Al$_5$Cu$_4$Ag (space group Cm), neutral Ag-on-Cu antisite (next to 2 Ag, 7 Al and 3 Cu), cell size N$_{atoms}$ = 30; DFT (PBEsol); mean density of states in a window of roughly ±0.4 eV centred on E$_F$ 0.202 states/eV per atom
InSbSeTe$_2$ (space group R3m), atomically thin sheet, 1L nanosheet; PBE+D3(BJ) (remark: doubtful); EA 4.90 eV
SnSiGe2 (space group R3m); DFT (PBEsol); lattice parameter a 4.117 Å; c-axis lattice parameter 40.49 Å
beta-Y$_2$Si$_2$O$_7$, neutral missing Si atom, cell size N$_{atoms}$ = 33; r2SCAN+D3(BJ)-ATM; total spin magnetic moment of the cell 4 μB; largest local magnetic moment (spin contribution) 0.948 μB